Calculated properties

When Ge on Si's site next to S on Si's site in diamond cubic Si in Fd-3m (charge +1, spin 1/2, about C3v symmetry, nucleus: S with 3 Si at 2.34 Å, part of the defect, 2.87 Å from the atom with the most spin) is calculated with PBEsol on HSE06 geometries, the quadrupole coupling eQVzz/h of ³³S is 13.1 MHz and the net spin on the atom (in its Voronoi cell) is 0.050 electrons.

We ran hybrid DFT (HSE06) on Li on Ga's site next to S on O's site in β-Ga2O3 in C2/m (charge +1, spin 1/2, on the Ga site with 4 O at a mean 1.84 Å and the O site with 3 Ga at a mean 1.91 Å, about C1 symmetry, nucleus: S with 1 O at 1.59 Å, 1 Ga at 2.38 Å and 1 Li at 2.47 Å, part of the defect and with the most spin) (remark: this charge is never the stable one) and found that its quadrupole coupling eQVzz/h of ³³S is 47.0 MHz, its field-gradient asymmetry η is 0.62, its net spin on the atom (in its Voronoi cell) is 0.661 electrons, its net s spin on the atom (in its PAW sphere) is 0.017 electrons, its net p spin on the atom (in its PAW sphere) is 0.430 electrons and its net d spin on the atom (in its PAW sphere) is 0.006 electrons.

We ran DD-PBE0 on HSE06 geometries on a sulfur-on-oxygen substitution next to a sulfur-on-oxygen substitution (S(O)–S(O)) in monoclinic hafnium dioxide in P2₁/c (charge +1, spin 1/2, on the O site with 3 Hf at a mean 2.08 Å and the O site with 3 Hf at a mean 2.08 Å, about C1 symmetry, nucleus: S with 3 Hf at 2.42 to 2.60 Å, 1 S at 2.54 Å and 4 O at 2.60 to 2.78 Å, part of the defect and with the most spin) (remark: this charge is never the stable one) and found that its quadrupole coupling eQVzz/h of ³³S is -25.1 MHz and its net spin on the atom (in its Voronoi cell) is 0.470 electrons.

We ran PBEsol on HSE06 geometries on an oxygen-on-carbon substitution next to a sulfur-on-carbon substitution (O(C)–S(C)) in 4H-carborundum (4H polytype, charge +1, spin 1/2, on the hexagonal site of C and the hexagonal site of C, about C1 symmetry, nucleus: S with 4 Si at 2.15 to 2.48 Å, part of the defect, 3.61 Å from the atom with the most spin) (remark: probably depends on the cell's size; sensitive to the k-mesh) and found that its quadrupole coupling eQVzz/h of ³³S is 7.85 MHz and its net spin on the atom (in its Voronoi cell) is 0.028 electrons.